DFT results

Within PBEsol, Zr2TiGe (Cmcm) is found to have a volume per atom of 18.4 Å³ per atom.